Computed values

r2SCAN+rVV10, averaged at 300 K predicts that rhenium sulfide selenide in #2 has an average hole effective mass of 1.21 m₀.

r2SCAN+D4, averaged at 300 K gives ordered WSe1.5S0.5 in #187 an average hole effective mass of 0.74 m₀.

r2SCAN, averaged at 300 K gives Li2SiS3 in #36 an average hole effective mass of 1.44 m₀.

r2SCAN, averaged at 300 K predicts that YThS4Br in #25 has an average hole effective mass of 1.90 m₀.

r2SCAN+rVV10, averaged at 300 K gives cesium hydride in #221 an average hole effective mass of 0.54 m₀.

r2SCAN, averaged at 300 K gives Ca2BeN2 in #139 an average hole effective mass of 1.12 m₀.

r2SCAN+rVV10, averaged at 300 K predicts that TlOCl in R-3m has an average hole effective mass of 4.51 m₀.

r2SCAN, averaged at 300 K gives Ba2ZnTeO6 in #225 an average hole effective mass of 2.21 m₀.

r2SCAN+rVV10, averaged at 300 K gives KSH in R3m an average hole effective mass of 1.83 m₀.

r2SCAN, averaged at 300 K predicts that BaCaSnS4 in #82 has an average hole effective mass of 1.21 m₀.

r2SCAN, averaged at 300 K predicts that silver selenite in #8 has an average hole effective mass of 1.79 m₀.

r2SCAN, averaged at 300 K gives ThFeAsN in P4/nmm an average hole effective mass of 0.67 m₀.

r2SCAN, averaged at 300 K gives rhombohedral barium bismuthate in #148 an average hole effective mass of 0.67 m₀.

a calculation of effective masses (r2SCAN on HSE06's structure, without spin-orbit coupling) gives cubic perovskite barium metasilicate in #221 an average hole effective mass of 1.57 m₀, a m*_DOS,e of 0.27 m₀, a minimum directional electron effective mass of 0.27 m₀, a maximum directional electron effective mass of 0.27 m₀, a CB to CB+1 separation ΔE at the CBM k-point of 3.80 eV and a DOS effective mass m_d* for holes of 7.94 m₀.

r2SCAN, averaged at 300 K predicts that BaAg2S2 in #164 has an average hole effective mass of 0.86 m₀.

r2SCAN+rVV10, averaged at 300 K gives LuI2Br in #5 an average hole effective mass of 1.30 m₀.

r2SCAN+rVV10, averaged at 300 K predicts that Hg2InSe3I in #12 has an average hole effective mass of 1.09 m₀.

r2SCAN+D4, averaged at 300 K predicts that ScGeTe3 in #148 has an average hole effective mass of 0.44 m₀.

r2SCAN, averaged at 300 K gives AlSiTe3 in #162 an average hole effective mass of 0.56 m₀.

r2SCAN, averaged at 300 K gives ThTe2I2 in #2 an average hole effective mass of 1.93 m₀.

r2SCAN, averaged at 300 K predicts that KLiZnO2 in #156 has an average hole effective mass of 3.01 m₀.

r2SCAN+rVV10, averaged at 300 K gives PbSnS2 in #4 an average hole effective mass of 0.39 m₀.

r2SCAN+D4, averaged at 300 K predicts that ScTeI in #11 has an average hole effective mass of 0.73 m₀.

r2SCAN+rVV10, averaged at 300 K predicts that Cd5In2Te8 in I-4m2 has an average hole effective mass of 0.65 m₀.

r2SCAN+rVV10, averaged at 300 K predicts that SrHgO2 in #166 has an average hole effective mass of 1.63 m₀.

r2SCAN, averaged at 300 K predicts that TlFeF4 in #123 has an average hole effective mass of 3.60 m₀.

r2SCAN, averaged at 300 K gives B-V2O5 in C2/c an average hole effective mass of 2.33 m₀.

a calculation of effective masses (r2SCAN on HSE06+D3's structure, without spin-orbit coupling) predicts that NaSrAs in #62 has an average hole effective mass of 0.79 m₀, a m*_DOS,e of 0.72 m₀, a minimum directional electron effective mass of 0.21 m₀, a maximum directional electron effective mass of 1.21 m₀, a CB to CB+1 separation ΔE at the CBM k-point of 0.10 eV and a DOS effective mass m_d* for holes of 1.18 m₀.

r2SCAN+rVV10, averaged at 300 K gives BaHfN2 in #129 an average hole effective mass of 0.84 m₀.

a calculation of effective masses (r2SCAN on HSE06's structure, without spin-orbit coupling) gives sodium antimony disulfide in #7 an average hole effective mass of 0.86 m₀, a m*_DOS,e of 0.88 m₀, a minimum directional electron effective mass of 0.22 m₀, a maximum directional electron effective mass of 2.08 m₀, a CB to CB+1 separation ΔE at the CBM k-point of 0.19 eV and a DOS effective mass m_d* for holes of 1.21 m₀.

r2SCAN, averaged at 300 K gives AlBN2 in #166 an average hole effective mass of 1.113 m₀.

r2SCAN+D4, averaged at 300 K predicts that LiI·H2O in #51 has an average hole effective mass of 0.94 m₀.